Calculations on the zirconium iron silicide ZrFe2Si2 [No. 139] with PBE yield a mass density of 6.23 g/cm³, an E_compound − E_competing phases of 8 meV atom⁻¹, a cohesive energy (E_coh) of 5.69 eV atom⁻¹ and a Fermi-level density of states of 0.72 per eV per atom.
Calculations on intermetallic CsPtSn [No. 216] with r²SCAN yield a mass density of 6.25 g/cm³, an E_compound − E_competing phases of 231 meV atom⁻¹ and a cohesive energy (E_coh) of 3.48 eV atom⁻¹.
Calculations on the iron vanadium molybdenum oxide FeVMoO7 [No. 2] with r2SCAN+U yield a mass density of 2.86 g/cm³ and an E_compound − E_competing phases of 35 meV atom⁻¹.
With r²SCAN, we obtain for B2 LuZn [Pm-3m] a mass density of 9.63 g/cm³, an E_compound − E_competing phases of -66 meV atom⁻¹, a cohesive energy (E_coh) of 3.28 eV atom⁻¹ and a Fermi-level density of states of 0.63 per eV per atom.